Simulation summary

| Crystal | Space group | Theory | Remark | ΔH_mix relative to InBiS2 (R-3m) and InSbS2 (R-3m) [meV/atom] |
|---|---|---|---|---|
| In4Bi3SbS8 | No. 166 | MACE-MPA-0 (machine-learned potential) | doubtful: the cell and its end members may not have kept one structure | 3.698 |
| In4BiSb3S8 | No. 166 | AM05 | doubtful: it includes the strain energy of another functional's geometry | -0.767 |